Simulation summary

formula & space group & case & theory & remark & result \\
\hline
In4As3Sb & R3m & -1% biaxial strain in the (0001) plane & DFT (PBEsol) & - & lowest zone-center optical phonon frequency (negative if imaginary) 28.79 cm^-1 \\
GaAl3P3Sb & Cm & - & GFN1-xTB (tight binding) & - & lowest zone-center optical phonon frequency (negative if imaginary) 33.83 cm^-1 \\
Cr2MoFe & Fm-3m & - & MACE-MPA-0 (machine-learned potential) & not the ground state & lowest zone-center optical phonon frequency (negative if imaginary) 168.2 cm^-1 \\
BaMnZnF6 & P312 & - & r2SCAN meta-GGA & - & lowest zone-center optical phonon frequency (negative if imaginary) 55.41 cm^-1 \\
LiHfIrSi & F-43m & - & DFT (PBEsol) & - & lowest zone-center optical phonon frequency (negative if imaginary) 176.7 cm^-1; mean phonon thermal conductivity κph at a temperature of 300 K 12.86 W m⁻¹ K⁻¹; orientation-averaged phonon thermal conductivity at 300 K for isotopically pure material 12.98 W m⁻¹ K⁻¹ \\
BaPdTe2O6 & C2/c & - & DFT (PBEsol) & - & lowest zone-center optical phonon frequency (negative if imaginary) 34.68 cm^-1; ε∞ (isotropic average) 4.553; long-wavelength index of refraction (isotropic average) 2.134 \\
alpha-Ta2C & P-3m1 & +1.6% biaxial strain in the (11-20) plane & r2SCAN meta-GGA & - & lowest zone-center optical phonon frequency (negative if imaginary) 111.2 cm^-1 \\
TaW3Mo4 & Pmm2 & - & DFT (PBEsol) & - & lowest zone-center optical phonon frequency (negative if imaginary) 98.82 cm^-1; electron-phonon coupling parameter 0.302; average distance an electron travels between collisions at 300 K 8.100 nm \\